First-principles data

Q: What does r2SCAN give for Hf8AgZn3 [P4/mmm]?
A: The imaginary dielectric function ε2 (interband only) at 0.5 eV is 40, the imaginary dielectric function ε2 (interband only) at 0.75 eV is 26, the imaginary dielectric function ε2 (interband only) at 1 eV is 24, the imaginary dielectric function ε2 (interband only) at 1.25 eV is 24, the imaginary dielectric function ε2 (interband only) at 1.5 eV is 20 and the imaginary dielectric function ε2 (interband only) at 2 eV is 20.

Task: estimate the r2SCAN result for ZnInAl [Pm, monoclinic].
Answer: imaginary dielectric function ε2 (interband only) at 3 eV 12 and imaginary dielectric function ε2 (interband only) at 5 eV 2.0

Task: estimate the r2SCAN result for Sr2Pd4Ga3Bi [P-4m2, tetragonal].
Answer: imaginary dielectric function ε2 (interband only) at 3 eV 5.9 and imaginary dielectric function ε2 (interband only) at 5 eV 6.3

Task: estimate the r2SCAN result for Rh2AuIn2 [P4/mbm, tetragonal].
Answer: imaginary dielectric function ε2 (interband only) at 3 eV 9.5 and imaginary dielectric function ε2 (interband only) at 5 eV 10

Task: estimate the r2SCAN result for zirconium disilicide [Cmmm, orthorhombic].
Answer: imaginary dielectric function ε2 (interband only) at 3 eV 21 and imaginary dielectric function ε2 (interband only) at 5 eV 14

Task: estimate the r2SCAN result for Hf2IrAu [P4/mmm, tetragonal].
Answer: imaginary dielectric function ε2 (interband only) at 0.5 eV 61, imaginary dielectric function ε2 (interband only) at 0.75 eV 65, imaginary dielectric function ε2 (interband only) at 1 eV 49, imaginary dielectric function ε2 (interband only) at 1.25 eV 30, imaginary dielectric function ε2 (interband only) at 1.5 eV 16 and imaginary dielectric function ε2 (interband only) at 2 eV 8.3

Q: What does r2SCAN give for ordered Ba0.5Sr0.5Pd5 [Pmmm, orthorhombic]?
A: The imaginary dielectric function ε2 (interband only) at 0.5 eV is 38, the imaginary dielectric function ε2 (interband only) at 0.75 eV is 36, the imaginary dielectric function ε2 (interband only) at 1 eV is 33, the imaginary dielectric function ε2 (interband only) at 1.25 eV is 36, the imaginary dielectric function ε2 (interband only) at 1.5 eV is 30 and the imaginary dielectric function ε2 (interband only) at 2 eV is 16.

Task: estimate the r2SCAN result for SrPt2Al2 [P4/nmm, tetragonal].
Answer: imaginary dielectric function ε2 (interband only) at 3 eV 5.5 and imaginary dielectric function ε2 (interband only) at 5 eV 4.7

Task: estimate the r2SCAN result for Rh4CuZn3 [I4/mmm, tetragonal].
Answer: imaginary dielectric function ε2 (interband only) at 3 eV 12 and imaginary dielectric function ε2 (interband only) at 5 eV 5.0

Q: What does r2SCAN give for Y3Se2S [P-3m1, trigonal]?
A: The imaginary dielectric function ε2 (interband only) at 3 eV is 1.5 and the imaginary dielectric function ε2 (interband only) at 5 eV is 4.9.

Task: estimate the r2SCAN result for ZrZn2In [P4/mmm].
Answer: imaginary dielectric function ε2 (interband only) at 3 eV 16 and imaginary dielectric function ε2 (interband only) at 5 eV 13

Task: estimate the r2SCAN result for MgRh4Si6 [I-42m, tetragonal].
Answer: imaginary dielectric function ε2 (interband only) at 3 eV 13 and imaginary dielectric function ε2 (interband only) at 5 eV 10

Task: estimate the r2SCAN result for NbV3Cr4 [P4/mmm, tetragonal].
Answer: imaginary dielectric function ε2 (interband only) at 0.5 eV 54, imaginary dielectric function ε2 (interband only) at 0.75 eV 17, imaginary dielectric function ε2 (interband only) at 1 eV 13, imaginary dielectric function ε2 (interband only) at 1.25 eV 11, imaginary dielectric function ε2 (interband only) at 1.5 eV 12 and imaginary dielectric function ε2 (interband only) at 2 eV 24

Task: estimate the r2SCAN result for YAg2Sn [Pmmn, orthorhombic].
Answer: imaginary dielectric function ε2 (interband only) at 0.5 eV 23, imaginary dielectric function ε2 (interband only) at 0.75 eV 29, imaginary dielectric function ε2 (interband only) at 1 eV 39, imaginary dielectric function ε2 (interband only) at 1.25 eV 32, imaginary dielectric function ε2 (interband only) at 1.5 eV 24 and imaginary dielectric function ε2 (interband only) at 2 eV 18

Task: estimate the r2SCAN result for SrMgIr2Ga2 [P-3m1, trigonal].
Answer: imaginary dielectric function ε2 (interband only) at 3 eV 8.6 and imaginary dielectric function ε2 (interband only) at 5 eV 5.6

Task: estimate the r2SCAN result for InGa2Sn [Cmcm].
Answer: imaginary dielectric function ε2 (interband only) at 0.5 eV 138, imaginary dielectric function ε2 (interband only) at 0.75 eV 146, imaginary dielectric function ε2 (interband only) at 1 eV 103, imaginary dielectric function ε2 (interband only) at 1.25 eV 72, imaginary dielectric function ε2 (interband only) at 1.5 eV 57 and imaginary dielectric function ε2 (interband only) at 2 eV 28

Q: What does r2SCAN give for AgZn8Ga2 [C2/m, monoclinic]?
A: The imaginary dielectric function ε2 (interband only) at 0.5 eV is 113, the imaginary dielectric function ε2 (interband only) at 0.75 eV is 103, the imaginary dielectric function ε2 (interband only) at 1 eV is 75, the imaginary dielectric function ε2 (interband only) at 1.25 eV is 74, the imaginary dielectric function ε2 (interband only) at 1.5 eV is 58 and the imaginary dielectric function ε2 (interband only) at 2 eV is 38.

Q: What does r2SCAN give for Cu5Zn7 [C2/m, monoclinic]?
A: The imaginary dielectric function ε2 (interband only) at 0.5 eV is 113, the imaginary dielectric function ε2 (interband only) at 0.75 eV is 47, the imaginary dielectric function ε2 (interband only) at 1 eV is 23, the imaginary dielectric function ε2 (interband only) at 1.25 eV is 12, the imaginary dielectric function ε2 (interband only) at 1.5 eV is 7.7 and the imaginary dielectric function ε2 (interband only) at 2 eV is 7.9.

Task: estimate the r2SCAN result for ScMg3Zr2 [C2/m].
Answer: imaginary dielectric function ε2 (interband only) at 0.5 eV 92, imaginary dielectric function ε2 (interband only) at 0.75 eV 54, imaginary dielectric function ε2 (interband only) at 1 eV 46, imaginary dielectric function ε2 (interband only) at 1.25 eV 34, imaginary dielectric function ε2 (interband only) at 1.5 eV 30 and imaginary dielectric function ε2 (interband only) at 2 eV 21

Task: estimate the r2SCAN result for YZn12 [I4/mmm, tetragonal].
Answer: imaginary dielectric function ε2 (interband only) at 3 eV 19 and imaginary dielectric function ε2 (interband only) at 5 eV 4.6

Q: What does r2SCAN give for Au2MnIn [Fm-3m, cubic]?
A: The imaginary dielectric function ε2 (interband only) at 0.5 eV is 50, the imaginary dielectric function ε2 (interband only) at 0.75 eV is 23, the imaginary dielectric function ε2 (interband only) at 1 eV is 27, the imaginary dielectric function ε2 (interband only) at 1.25 eV is 20, the imaginary dielectric function ε2 (interband only) at 1.5 eV is 12 and the imaginary dielectric function ε2 (interband only) at 2 eV is 13.

Q: What does r2SCAN give for Al8BC5 [R-3m, rhombohedral]?
A: The imaginary dielectric function ε2 (interband only) at 3 eV is 0.43 and the imaginary dielectric function ε2 (interband only) at 5 eV is 13.

Task: estimate the r2SCAN result for CsCmO3 [Pm-3m].
Answer: imaginary dielectric function ε2 (interband only) at 3 eV 1.4 and imaginary dielectric function ε2 (interband only) at 5 eV 1.3

Task: estimate the r2SCAN result for Mg3Al [Imm2].
Answer: imaginary dielectric function ε2 (interband only) at 0.5 eV 119, imaginary dielectric function ε2 (interband only) at 0.75 eV 134, imaginary dielectric function ε2 (interband only) at 1 eV 75, imaginary dielectric function ε2 (interband only) at 1.25 eV 39, imaginary dielectric function ε2 (interband only) at 1.5 eV 26 and imaginary dielectric function ε2 (interband only) at 2 eV 13

Task: estimate the r2SCAN result for NbNi4B2 [Cmmm, orthorhombic].
Answer: imaginary dielectric function ε2 (interband only) at 3 eV 14 and imaginary dielectric function ε2 (interband only) at 5 eV 7.4

Q: What does r2SCAN give for ordered AgGa2.5Al2.5 [C2/m, monoclinic]?
A: The imaginary dielectric function ε2 (interband only) at 0.5 eV is 221, the imaginary dielectric function ε2 (interband only) at 0.75 eV is 152, the imaginary dielectric function ε2 (interband only) at 1 eV is 105, the imaginary dielectric function ε2 (interband only) at 1.25 eV is 80, the imaginary dielectric function ε2 (interband only) at 1.5 eV is 57 and the imaginary dielectric function ε2 (interband only) at 2 eV is 27.

Task: estimate the r2SCAN result for PdZnInGa [Cm, monoclinic].
Answer: imaginary dielectric function ε2 (interband only) at 3 eV 14 and imaginary dielectric function ε2 (interband only) at 5 eV 5.9

Task: estimate the r2SCAN result for La3Ag4Ga4 [Immm, orthorhombic].
Answer: imaginary dielectric function ε2 (interband only) at 3 eV 7.8 and imaginary dielectric function ε2 (interband only) at 5 eV 7.8

Task: estimate the r2SCAN result for LaNiCuZn2 [Imm2, orthorhombic].
Answer: imaginary dielectric function ε2 (interband only) at 3 eV 9.1 and imaginary dielectric function ε2 (interband only) at 5 eV 4.4

Task: estimate the r2SCAN result for YSc2ZnO [P4/mmm].
Answer: imaginary dielectric function ε2 (interband only) at 3 eV 9.0 and imaginary dielectric function ε2 (interband only) at 5 eV 6.9

Task: estimate the r2SCAN result for ZrMoMn4 [F-43m, cubic].
Answer: imaginary dielectric function ε2 (interband only) at 0.5 eV 63, imaginary dielectric function ε2 (interband only) at 0.75 eV 49, imaginary dielectric function ε2 (interband only) at 1 eV 39, imaginary dielectric function ε2 (interband only) at 1.25 eV 40, imaginary dielectric function ε2 (interband only) at 1.5 eV 31 and imaginary dielectric function ε2 (interband only) at 2 eV 25

Q: What does r2SCAN give for Ba2Pt3Zn [Pmm2]?
A: The imaginary dielectric function ε2 (interband only) at 3 eV is 12 and the imaginary dielectric function ε2 (interband only) at 5 eV is 5.9.